HSE06-D3(BJ)//r2SCAN+rVV10 run on hydroxylated monoclinic HfO₂(1̄11) with 2.3 terminal and 2.3 bridging OH/nm², reaction O-Hf(C5H5)(NMe2)2* + OH → O-Hf(C5H5)(NMe2)(OH)* + NMe2 (ligand's substitution by a radical; following O-H* + HfCp(NMe2)3 → O-Hf(C5H5)(NMe2)2* + HNMe2; the grafted Hf is bonded to two O of the surface), 1.31 nm² supercell (remark: not checked against measurements) finished: reaction energy (from the separated reactants to the separated products) = -2.09 eV
rev-vdW-DF2 run on SiClN(CH₃)₂* → SiN(CH₃)₂* + Cl* step on the Si-terminated PtSi(011) slab (axes b < a < c) (remark: not checked against measurements) finished: reaction energy (each species adsorbed separately) = -0.18 eV